r2SCAN+rVV10 run on Mg2PoSe (I-42d) finished: conduction-band effective mass = 0.16 m0
r2SCAN meta-GGA run on ZnI₂O₆ (P2₁) finished: conduction-band effective mass = 1.50 m0
r2SCAN+rVV10 run on Li2AgThCl8 (P-1) finished: conduction-band effective mass = 9.20 m0
r2SCAN meta-GGA run on Mg₂BaRb₃F₉ (P3̄m1) finished: conduction-band effective mass = 0.61 m0